Computed values

According to r2SCAN+D3 with independent particles and HSE06's gap, where absorption reaches 1 per μm, ordered TiNBr$_{0.5}$Cl$_{0.5}$ (space group Pmmn) (gap: HSE06, wavelength: 589, thickness: 500) has a photon energy at α = 1 × 10⁴ cm⁻¹ of 1.57 eV.
According to r2SCAN+rVV10 with independent particles and HSE06's gap, where absorption reaches 1 per μm, ordered Rb$_{0.5}$Li$_{0.5}$LuS$_2$ (space group R-3m) (gap: HSE06, wavelength: 589, thickness: 500) (remark: by direct transitions alone, 0.97 eV above the indirect gap) has a photon energy at α = 1 × 10⁴ cm⁻¹ of 4.08 eV.
According to r2SCAN+U with independent particles and HSE06's gap, where absorption reaches 1 per μm, Li$_2$FeO$_3$ (space group Fdd2) (gap: HSE06, wavelength: 589, thickness: 500) (remark: by direct transitions alone, 0.15 eV above the indirect gap) has a photon energy at α = 1 × 10⁴ cm⁻¹ of 2.03 eV.
At the r2SCAN with independent particles and HSE06's gap, where absorption reaches 1 per μm level, Cu6TaNbS8 (space group F-43m) (gap: HSE06, wavelength: 589, thickness: 500) (remark: by direct transitions alone, 0.39 eV above the indirect gap) shows a photon energy at α = 1 × 10⁴ cm⁻¹ of 3.13 eV.
According to r2SCAN with independent particles and HSE06's gap, where absorption reaches 1 per μm, CsPbBiF$_6$ (space group P-1) (gap: HSE06, wavelength: 589, thickness: 500) (remark: by direct transitions alone, 0.18 eV above the indirect gap) has a photon energy at α = 1 × 10⁴ cm⁻¹ of 5.95 eV.
At the r2SCAN+rVV10 with independent particles and HSE06's gap, where absorption reaches 1 per μm level, Tl$_2$AgVS$_4$ (space group Fddd) (gap: HSE06, wavelength: 589, thickness: 500) (remark: by direct transitions alone, 0.26 eV above the indirect gap) shows a photon energy at α = 1 × 10⁴ cm⁻¹ of 2.29 eV.
At the r2SCAN with independent particles and HSE06's gap, where absorption reaches 1 per μm level, Pb$_2$Hg$_4$CdF$_{10}$ (space group I4/mmm) (gap: HSE06, wavelength: 589, thickness: 500) (remark: by direct transitions alone, 0.95 eV above the indirect gap) shows a photon energy at α = 1 × 10⁴ cm⁻¹ of 3.88 eV.
At the r2SCAN+U with independent particles and r2SCAN+U's gap, where absorption reaches 1 per μm level, KFeO2 (space group Pna21) (gap: own, wavelength: 589, thickness: 500) shows a photon energy at α = 1 × 10⁴ cm⁻¹ of 3.65 eV.
At the r2SCAN+rVV10 with independent particles and HSE06's gap, where absorption reaches 1 per μm level, MnPO3F (space group P63mc) (gap: HSE06, wavelength: 589, thickness: 500) shows a photon energy at α = 1 × 10⁴ cm⁻¹ of 5.67 eV.
At the PBE with independent particles and HSE06's gap, where absorption reaches 1 per μm level, Tm2O3 (space group C2/m) (gap: HSE06, wavelength: 589, thickness: 500) (remark: by direct transitions alone, 0.27 eV above the indirect gap) shows a photon energy at α = 1 × 10⁴ cm⁻¹ of 6.13 eV.
At the r2SCAN with independent particles and HSE06's gap, where absorption reaches 1 per μm level, BaS$_2$O$_7$ (barium pyrosulfate) (space group P-1) (gap: HSE06, wavelength: 589, thickness: 500) (remark: by direct transitions alone, 0.92 eV above the indirect gap) shows a photon energy at α = 1 × 10⁴ cm⁻¹ of 8.32 eV.
According to r2SCAN with independent particles and G0W0's gap, where absorption reaches 1 per μm, KAsO$_3$ (potassium metaarsenate) (space group Pbcn) (gap: G0W0, wavelength: 589, thickness: 500) has a photon energy at α = 1 × 10⁴ cm⁻¹ of 6.84 eV.
At the r2SCAN with independent particles and HSE06's gap, where absorption reaches 1 per μm level, Na$_3$RhH$_4$ (space group I4/mmm) (gap: HSE06, wavelength: 589, thickness: 500) shows a photon energy at α = 1 × 10⁴ cm⁻¹ of 1.52 eV.
At the r2SCAN+rVV10 with independent particles and HSE06's gap, where absorption reaches 1 per μm level, Nowotny–Juza lithium zinc nitride (gap: HSE06, wavelength: 589, thickness: 500) shows a photon energy at α = 1 × 10⁴ cm⁻¹ of 1.96 eV.
At the r2SCAN with independent particles and r2SCAN's gap, where absorption reaches 1 per μm level, KVMoO6 (space group Pnma) (gap: own, wavelength: 589, thickness: 500) shows a photon energy at α = 1 × 10⁴ cm⁻¹ of 3.27 eV.
According to r2SCAN+U with independent particles and HSE06's gap, where absorption reaches 1 per μm, ZrVF$_6$ (space group Fm-3m) (gap: HSE06, wavelength: 589, thickness: 500) (remark: by direct transitions alone, 0.17 eV above the indirect gap) has a photon energy at α = 1 × 10⁴ cm⁻¹ of 3.50 eV.
According to r2SCAN+rVV10 with independent particles and G0W0's gap, where absorption reaches 1 per μm, AgAlP$_2$Se$_6$ (space group P-31c) (gap: G0W0, wavelength: 475, thickness: 500) (remark: by direct transitions alone, 0.55 eV above the indirect gap) has a photon energy at α = 1 × 10⁴ cm⁻¹ of 2.81 eV.
At the r2SCAN with independent particles and HSE06's gap, where absorption reaches 1 per μm level, Li2ZnBO2(BO3) (space group Cmc21) (gap: HSE06, wavelength: 589, thickness: 500) (remark: by direct transitions alone, 0.75 eV above the indirect gap) shows a photon energy at α = 1 × 10⁴ cm⁻¹ of 5.83 eV.
According to r2SCAN+rVV10 with independent particles and HSE06's gap, where absorption reaches 1 per μm, Sn5Sb2Te6Se2 (space group P-3m1) (gap: HSE06, wavelength: 589, thickness: 500) has a photon energy at α = 1 × 10⁴ cm⁻¹ of 0.45 eV.
According to r2SCAN with independent particles and HSE06's gap, where absorption reaches 1 per μm, CuSi$_2$P$_3$ (space group Cc) (gap: HSE06, wavelength: 589, thickness: 500) has a photon energy at α = 1 × 10⁴ cm⁻¹ of 1.88 eV.
At the r2SCAN+rVV10 with independent particles and HSE06's gap, where absorption reaches 1 per μm level, MoO$_3$ (molybdenum(VI) oxide) (space group Pm) (gap: HSE06, wavelength: 589, thickness: 500) (remark: by direct transitions alone, 2.12 eV above the indirect gap) shows a photon energy at α = 1 × 10⁴ cm⁻¹ of 3.47 eV.
At the r2SCAN+rVV10 with independent particles and HSE06's gap, where absorption reaches 1 per μm level, Cs$_2$CdI$_4$ (cesium tetraiodocadmate) (space group C222$_1$) (gap: HSE06, wavelength: 589, thickness: 500) shows a photon energy at α = 1 × 10⁴ cm⁻¹ of 4.11 eV.
According to r2SCAN with independent particles and HSE06's gap, where absorption reaches 1 per μm, LaB$_2$O$_4$Cl (space group C2) (gap: HSE06, wavelength: 589, thickness: 500) has a photon energy at α = 1 × 10⁴ cm⁻¹ of 6.69 eV.
According to r2SCAN+D4 with independent particles and HSE06's gap, where absorption reaches 1 per μm, HfONH (space group Pnma) (gap: HSE06, wavelength: 589, thickness: 500) (remark: by direct transitions alone, 0.22 eV above the indirect gap) has a photon energy at α = 1 × 10⁴ cm⁻¹ of 4.56 eV.